Computed values

α-quartz SiO2(0001) with 9.7 geminal silanols per nm², C atom (in C12H33N4Zr; bonded to 3 H and N; one of 4 alike) of reacted Zr(NEtMe)4 (turned into C12H33N4Zr (with H from the slab, on O)), coverage 0.70 per nm² by PBEsol ΔSCF on r²SCAN+rVV10 geometries (remark: not checked against measurements; other products may be lower) => C 1s BE shift relative to the average over 4 C atoms with 3 H and one N neighbor in free Zr(NEtMe)4 molecules -0.10 eV